Simulation summary

Compound  Space group  Theory  E_form [eV per atom]
PdSeO4  C2/c  PBEsol  -0.53